DFT results

crystal  space group  method  density of states at the Fermi level [per eV per atom]
Y8Pd2Ag  C2/m  r2SCAN meta-GGA  0.99
Ag4ZnGa4  I4/mmm  r2SCAN meta-GGA  0.27
Bi25TiO39  P1  r²SCAN+U  0.13
Co<sub>7</sub>Sc<sub>2</sub>  C2/m, no. 12  r2SCAN meta-GGA  0.90
Al<sub>8</sub>ScLa<sub>3</sub>  R3m, no. 160  r2SCAN meta-GGA  0.70
Sr2AuGa5  Cmcm  r2SCAN meta-GGA  0.36
RhRuY  Imma, no. 74  r2SCAN meta-GGA  0.74
AuIr<sub>3</sub>Sr<sub>2</sub>Sb<sub>4</sub>  P-4m2, no. 115  r2SCAN meta-GGA  0.45
Al<sub>2</sub>Rh<sub>2</sub>Sr  P4/nmm, no. 129  r2SCAN meta-GGA  0.42
CoCaO<sub>3</sub>  C2/c, no. 15  r²SCAN+U  0.12
Au<sub>2</sub>Ca<sub>4</sub>Ge  R-3m, no. 166  r2SCAN meta-GGA  0.30
Mn2GaC MAX phase  P63/mmc  r2SCAN meta-GGA  0.39
Bi<sub>3</sub>Th<sub>5</sub>  P6<sub>3</sub>/mcm, no. 193  r²SCAN+rVV10  1.20
YSb<sub>3</sub>  Pmm2, no. 25  r²SCAN+rVV10  0.049
ZnEu<sub>2</sub>Si<sub>2</sub>O<sub>7</sub>  P-42<sub>1</sub>m, no. 113  r2SCAN meta-GGA  0.051
Cd<sub>11</sub>Eu  I4<sub>1</sub>/amd, no. 141  r2SCAN meta-GGA  0.23